DFT results

cleavage of the Si–N bond in the silicon nitride model cluster Si(OH)2F-NHSiH3 by aqueous OH⁻ in the presence of N(CH3)4⁺, explicit solvation by 3 extra waters, 1 molar etchant in preassociated form, associative channel
functional: r²SCAN-D4/SMD//B3LYP-D4
remark: this method missed its lab check; the change with temperature is unreliable; ωB97M-V's Si-N barriers are far below those from measured etch rates
log10 of the Eyring rate per bond in s⁻¹ (80 °C, 1 mol/L of preassociated etchant): 3.8

SiO2 cluster model Si(OH)2O(SiH2O)4 (ring), Si-O bond of Si(OH)2-O, aqueous hydrolysis helped by NH3, associative pathway, 3 additional explicit waters, etchant concentration 1 mol/L
functional: PBE0-D3(BJ)/SMD//B3LYP-D4
remark: this method missed its lab check
Gibbs energy barrier at 25 °C (largest rise from the reactants or any minimum reached first): 60.9 kJ/mol
log10 of the Eyring rate per bond in s⁻¹ (25 °C, 1 mol/L of etchant): 2.1

Zn–C2H5 bond scission in adsorbed Zn(Me-amd)(C2H5) on Co(0001), giving Zn(Me-amd)* + C2H5*, Me-amd: N,N'-dimethylacetamidinate
functional: optB88-vdW//rev-vdW-DF2
remark: the same calculation in rev-vdW-DF2 missed its lab check; an earlier saddle may be higher; a reactant or product has no intact minimum
energy of the transition state relative to the gas-phase reactant: -1.35 eV

monoclinic HfO2 (space group P21/c), Mg on Hf's site next to Ti on Hf's site, charge -2, atom: O with 1 Ti at 1.80 Å, 1 Mg at 2.09 Å and 1 Hf at 2.14 Å, 1.8 Å from the defect
functional: r2SCAN
Bader charge of O (ground state): -1.20 e
change in the Bader charge of O (from the perfect crystal): 0.09 e

bare Si0.5Ge0.5(100), with buckled dimers (p(2×2)), S atom (in F3S; bonded to 3 F, and to Ge of the surface) of reacted SF6 (split into F3S (on Ge), F (on Ge) and 2 × F (on Si)), coverage 0.82 per nm²
functional: r²SCAN ΔSCF on r²SCAN+rVV10 geometries
remark: not checked against measurements; one random arrangement of the alloy; other products may be lower
initial-state part of the S 2p3/2 shift (relative to S bonded to 6 F in gaseous SF6): -5.87 eV

diamond-cubic germanium (space group Fd-3m, cubic), As-vacancy complex, total magnetization (μB): 0 for q = -1, 1 for q = -2
functional: HSE06
remark: the spin is unsure; depends on the cell's size; such values missed their lab check
emission width at 0 K (electron capture at charge -1): 0.07 eV
emission width at 0 K (hole capture at charge -2): 0.04 eV

O-vacancy defect near the SiO2/Si0.5Ge0.5(001) interface, Si0.5Ge0.5 strain-free, 0.1 Å into the Si0.5Ge0.5 from interface 1, total charge 0, reaction: Si-Si + H2 → Si-H + H-Si
functional: r²SCAN + transition-state theory with a kT/h prefactor
remark: one path at one site in one model; the reactants have a lower arrangement; not checked against measurements
log10 of the zero-point-corrected forward rate per second (at 125 °C): -4.5
log10 of the zero-point-corrected forward rate per second (at 400 °C): 2.9

a-InGaZnO (In:Ga:Zn = 2:3:1), O atom (bonded to 2 In and 1 Ga; 3.94 Å from the defect) at interstitial H (charge -1; as H on metal; nearest metals In at 1.9 Å, In at 1.9 Å, In at 2.8 Å, Ga at 3.0 Å and Ga at 3.1 Å)
functional: LAK on r²SCAN geometries
remark: such values missed their lab check; a learned potential made the glass; usually not the lowest form at this charge; includes a lasting rearrangement of the glass
quadrupole coupling C_Q of ¹⁷O: 3.38 MHz

diamond (carbon), Al-vacancy complex, charge 0, spin 1/2, about Cs symmetry, nucleus: C with 4 C at 1.53 to 1.54 Å, 2.45 Å from the atom with the most spin, mean of 4 alike
functional: r²SCAN on HSE06 geometries
net spin on the atom (in its Voronoi cell): 0.016 electrons

a-GaZnO (Ga:Zn = 1:1), O atom (bonded to 2 Ga and 2 Zn at 1.86 to 2.22 Å), quenched, defect-free, sample ID 7
functional: HSE06 on r²SCAN geometries
remark: such values missed their lab check; a learned potential made the glass
quadrupole coupling C_Q of ¹⁷O: -3.10 MHz

the reaction (CH3)3CNH2* → (CH3)3CNH* + H* on Mo(110) precovered with 5.3 Br per nm², 1.12 nm² cell
functional: rev-vdW-DF2
remark: this method missed its lab check on clean surfaces' barriers; the layer rearranges into a higher form than its reference, and a lower one may exist; any barrier to entering the layer is left out
energy of the transition state relative to the gas-phase reactant: 0.11 eV

a-GaZnO (Ga:Zn = 5:1), O atom (neighbours Ga at 1.87 Å (which has 4 O), Ga at 1.88 Å (4 O), Zn at 1.93 Å (4 O); 2.53 Å from the defect) at an O vacancy (charge 0; the missing O was bonded to 2 Ga and 1 Zn; nearest metals Ga at 1.6 Å, Ga at 1.6 Å, Zn at 2.3 Å, Ga at 2.9 Å and Ga at 3.2 Å), broadening = 1 eV, energy calibrated to expt. ZnO peak
functional: r²SCAN with half a core hole
remark: such values missed their lab check; a learned potential made the glass
peak energy of the O K-edge absorption (5th of 5 peaks): 545.0 eV

Ta (tantalum metal) (space group Im-3m, cubic), random substitution of tantalum by magnesium, defect-to-lattice-site ratio 6.0:100
functional: PBEsol
density: 16.2 g/cm³
volume change from the perfect crystal with as many sites (uncertain by 0.5 points or more): 0.6 %

HfOsGe (space group P-62m, hexagonal)
functional: TASK
remark: not checked against measurements; the lattice has imaginary phonons at 295 K in one or more functionals
product ρλ of resistivity and mean free path (constant mean free path, along a): 40.0 ×10⁻¹⁶ Ω m²
product ρλ of resistivity and mean free path (constant mean free path, along c): 7.37 ×10⁻¹⁶ Ω m²
product ρλ of resistivity and mean free path (constant mean free path, averaged over directions): 16.1 ×10⁻¹⁶ Ω m²

β-Si3N4(0001) with 6.0 Si-H and 6.0 NH per nm², etch step (*N)2(*NH)SiH + H2O(g) → (*N)(*NH)SiH(OH) + *NH (H2O breaking the Si-N back bond (to *N)), 1.50 nm² cell
functional: r²SCAN+rVV10
remark: not checked against measurements
adsorption energy before reaction (negative if bound): -0.42 eV
reaction energy (from the separated reactants to the product): 0.56 eV
reaction energy (from the separated reactants to the product, at the best site found): -0.19 eV

a-InZnO (In:Zn = 1:3), O atom (bonded to 1 In and 2 Zn; 3.20 Å from the defect) at an O vacancy (charge 0; the missing O was bonded to 1 In and 3 Zn; nearest metals Zn at 1.8 Å, Zn at 1.9 Å, In at 2.2 Å, Zn at 2.8 Å and Zn at 3.4 Å)
functional: r2SCAN
remark: not checked against measurements; a learned potential made the glass; with the core hole its sign may differ
initial-state O 1s binding-energy shift (relative to its element's mean in the defect-free film): -0.15 eV
initial-state O 1s binding-energy shift (relative to the same atom without the defect): 0.17 eV